Simulation summary

Q: What does r2SCAN give for MgCs$_2$SiS$_4$ (I$\bar{4}$2m) (remark: without LO-TO splitting)?
A: The highest zone-center phonon frequency is 501 cm-1.

Q: What does r2SCAN give for Ru$_3$V (P6$_3$/mmc)?
A: The density of states within about 0.2 eV of the Fermi level is 1.322 states/eV per atom.

Task: estimate the r2SCAN result for CuAsS (P$\bar{3}$m1).
Answer: lowest optical phonon at the zone centre (negative if imaginary) 56.71 cm⁻¹

Task: estimate the HSE06 result for Zn$_4$Cd$_2$MgO$_7$ (Cm) (remark: without LO-TO splitting).
Answer: highest zone-center phonon frequency 564 cm-1

Q: What does r2SCAN give for AlCdCuTe$_3$ (Cm)?
A: The formation energy is -0.5 eV/atom.

Task: estimate the PBEsol result for LuNaO$_2$ (P6$_3$/mmc) (under 4 GPa).
Answer: lowest optical phonon at the zone centre (negative if imaginary) 38.75 cm⁻¹, mean electronic relative permittivity 3.756, long-wavelength refractive index (mean over directions) 1.938 and birefringence (extraordinary less ordinary index) -0.264

Q: What does PBEsol give for Ca2In4SO7 (R3m)?
A: The hole mass (harmonic mean over directions) is 0.910 m_e, the shear modulus (Hill average) is 31.95 GPa, the Young's modulus (Hill average) is 87.12 GPa, the highest zone-centre vibration of the computed cell is 555.9 cm⁻¹, the energy of mixing from CaIn2O4 and CaIn2S4 in the Fd-3m structure is 42.78 meV/atom and the Poisson's ratio (Hill average) is 0.363.

Q: What does MACE-MPA-0 (machine-learned potential) give for Ga$_2$Ru$_2$Ge (P$\bar{3}$m1)?
A: The shear modulus (Hill average) is 44.56 GPa, the Young's modulus (Hill average) is 120.4 GPa, the elastic constant C11 is 189.6 GPa, the elastic constant C12 is 103.9 GPa, the elastic constant C13 is 98.97 GPa and the elastic constant C33 is 234.3 GPa.

Task: estimate the HSE06 result for RhNiBaP$_2$ (I$\bar{4}$m2).
Answer: formation energy -0.9 eV/atom

Task: estimate the HSE06+D3(BJ) result for Hf3SSe4Te (P3m1).
Answer: density of states within about 0.2 eV of the Fermi level 0.117 states/eV per atom, shear modulus (Hill average) 30.60 GPa, Young's modulus (Hill average) 73.50 GPa, elastic constant C11 121.3 GPa, elastic constant C12 20.99 GPa and elastic constant C13 12.34 GPa

Q: What does r2SCAN give for ordered In$_{0.25}$Ga$_{0.75}$P$_{0.5}$Sb$_{0.5}$ (Pm) (-1.5% strain applied along the [100] axis)?
A: The lattice constant a is 6.705 Å, the lattice constant b is 4.143 Å, the lattice constant c is 7.308 Å, the density is 5.149 g/cm³, the mean distance to the nearest neighbour is 2.468 Å and the shortest distance from P to its first shell of neighbours is 2.387 Å.

Task: estimate the r2SCAN result for SnSi7 (Amm2) (+2.25% uniaxial strain along [001]).
Answer: longest distance from Si to its first shell of neighbours 2.543 Å and mean transverse strain -0.584 %